Computed values

La2PtNiZn4 in Amm2; DFT (r2SCAN); lattice constant a 7.579 Å; lattice constant b 4.123 Å; lattice constant c 9.925 Å; density 8.493 g/cm³; mean distance to the nearest neighbour 2.607 Å; mean distance from La to its nearest neighbour 2.731 Å
trigonal C3 Ta2 Ti1 in P-3m1, Si_C defect (site 4 of 4), sublattice concentration 1/24; DFT (r2SCAN); lattice constant a 3.151 Å; lattice constant c 15.42 Å; mean distance from the doped site to its 6 nearest neighbours 2.403 Å; change in volume per atom 2.177 %
rhombohedral Bi2 Ge2 Te5 in R3m, Mg_Bi defect (site 1 of 2), Mg doping level: 25%; r²SCAN+rVV10; lattice constant a 4.220 Å; lattice constant c 53.22 Å; mean distance from the doped site to its 6 nearest neighbours 2.949 Å; change in volume per atom -3.984 %
InGa4Al2As7 in R3m; DFT (r2SCAN); lattice constant a 4.052 Å; lattice constant c 69.65 Å